With DFT-r2SCAN, we obtain for Pd5BH4 in R-3m a shear modulus of 25 GPa and a Young's modulus of 72 GPa.
With DFT-r2SCAN, we obtain for YTh2N in P63/mmc (remark: the magnetic order is undecided) a largest atomic moment of 0.27 μB, a magnetisation of 0.00 T, a size of the spin polarisation at Fermi level of 0.00 % and a lead of parallel spins over the best other order of -2 meV per magnetic atom.
Calculations on monoclinic MnTiSiO5 in C2/c with r²SCAN+U yield a lowest optical vibration at Γ of -66 cm⁻¹.
Calculations on tetragonal Li3SrNiBi5 in P4/nmm with r²SCAN, from the optical spectrum yield a plasma energy of the free electrons of 6.45 eV.
With DFT-PBEsol, we obtain for Zr3PtAl2N in Fd-3m a shear modulus of 116 GPa and a Young's modulus of 286 GPa.
With DFT-r2SCAN, we obtain for the triclinic Li3Ni7TiO11(1-10) surface in P1 a surface energy of 1.31 J/m2.
Calculations on monoclinic Rb2HgZn2GeTe6 in C2/c with r²SCAN+rVV10 yield a density of 5.31 g/cm³, an energy above competing phases of 26 meV/atom and a cohesive energy of 2.65 eV/atom.
In experiments on Cs2SnTe4 (orthorhombic), the density is 5.04 g/cm³ (single crystal, calculated from lattice parameters, X-ray). With r²SCAN+rVV10, we obtain for Cs2SnTe4 in Pnma a density of 5.11 g/cm³, an energy above competing phases of -9 meV/atom and a cohesive energy of 2.93 eV/atom.
With DFT-PBEsol, we obtain for the monoclinic Ni5CoS4(100) surface in C2 (no spin) a surface energy of 0.88 J/m2.
Calculations on monoclinic Cu2GeO3 in Cm (temperature: 300) with Boltzmann equation in PET-MAD, on a structure that the potential relaxed and DFT didn't yield a mean lattice thermal conductivity at 300 K by the Boltzmann equation in a learned potential of 6.23 W/(m K), a lattice thermal conductivity in its best direction at 300 K by the Boltzmann equation in a learned potential of 8.70 W/(m K), a lattice thermal conductivity in its worst direction at 300 K by the Boltzmann equation in a learned potential of 4.87 W/(m K), a ratio of the best direction's lattice thermal conductivity to the worst's at 300 K by the Boltzmann equation in a learned potential of 1.79, a mean lattice thermal conductivity with one isotope of each element at 300 K by the Boltzmann equation in a learned potential of 6.34 W/(m K) and a mean width of the phonons, as a share of their frequency, at 300 K by the Boltzmann equation in a learned potential of 1.90 %.
With DFT-r2SCAN, we obtain for the trigonal Bi2Ti2O7(01-12) surface in P32 a surface energy of 0.85 J/m2.
With DFT-r2SCAN, we obtain for tetragonal Sn2Ge in P43212 a magnetic moment of 0.00 μB/atom.